Computed values

With r2SCAN+U, we obtain for OsCrBa2O6 in P63/mmc a maximum atomic magnetic moment μ_max of 2.32 μ_B, a volume magnetization μ0M of 0.00 T and an energetic preference for ferromagnetism over the lowest-lying alternative ordering of -159 meV per magnetic atom.
With r²SCAN, we obtain for BaPd2Ag3 in P6/mmm a cell volume per atom of 21 Å^3/atom.
With G0W0@r2SCAN, we obtain for potassium hexafluoroniobate (KNbF6) in Fm-3m a lowest direct Eg^QP (G0W0 from r2SCAN) of 10.76 eV and a smallest vertical gap minus band gap by single-shot GW on r2SCAN orbitals of 0.00 eV.
With r²SCAN, we obtain for VNb3S6 in P6322 a degree of spin polarisation of a current flowing in the best direction of 0.0 %, a max. AM spin splitting of 0.03 eV and an energy of the lowest non-altermagnetic order relative to the lowest altermagnetic order of 1.4 meV per magnetic atom.
With r²SCAN, we obtain for Fe3Si2O9H3 in P31m a calculated Eg of 0.0 eV.
Calculations on Rb2PdBr5 in P4/mmm with r2SCAN+rVV10 yield a cell volume per atom of 34 Å^3/atom.
With r2SCAN+U, we obtain for VSrLiF6 in P-31c a cell volume per atom of 14 Å^3/atom.
With r²SCAN, we obtain for NbCu4S4Cl in I-4 a r2SCAN-calculated ε_inf of 8.01.
Calculations on KSb4F13 in I-4 with HSE yield a calculated Eg of 6.1 eV.
With r2SCAN+rVV10, we obtain for PbMgTi2O6 in R-3 a cell volume per atom of 13 Å^3/atom.
With r²SCAN, we obtain for Cu2Ba4S3 in P-3m1 a lowest Drude plasma frequency in any crystal direction of 0.12 eV, a ħω_p (largest principal component) of 1.14 eV, an rms Fermi velocity of 2.13 10⁵ m/s, a resistivity scaling figure of merit ρ0 × λ of 136.1 10⁻¹⁶ Ω m², a best-axis ρλ product of 92.0 10⁻¹⁶ Ω m² and a current spin polarization (I_maj − I_min)/(I_maj + I_min) of 0.0 %.
Calculations on CuTmEuTe3 in Cmcm with GGA-PBE (remark: 4f moments left out) yield a maximum atomic magnetic moment μ_max of 6.89 μ_B, a volume magnetization μ0M of 0.47 T and an energetic preference for ferromagnetism over the lowest-lying alternative ordering of 1 meV per magnetic atom.
Calculations on zinc blende ZnS in F-43m with GLLB-SC yield a calculated GLLB-SC direct–fundamental gap difference of 0.00 eV.
With r²SCAN, we obtain for MoHgBa2O6 in R-3 an E_form of -2.3 eV atom⁻¹.
With r2SCAN+U, we obtain for Ac2CrNiO6 in I4/mmm an E_form of -2.9 eV atom⁻¹.
Experimentally, Rb2PbCl6 (Fm-3m) has a formation enthalpy of -1293 kJ/mol (single crystal, 298 K). With GGA-PBE, we obtain for vacancy-ordered double perovskite Rb2PbCl6 in Fm-3m an E_form of -1.3 eV atom⁻¹.